Simulation summary

BLYP gives TiMg$_{2}$GeO$_{6}$ (R3, #146) an electron effective mass m* of 1.30 m_e. PET-OMat-S (machine-learned potential) gives Ni$_{2}$Co$_{3}$Si$_{10}$ (C2/m, #12) (biaxially strained by -1.5% in the (001) plane) an average volume per atom of 12.7 A^3/atom.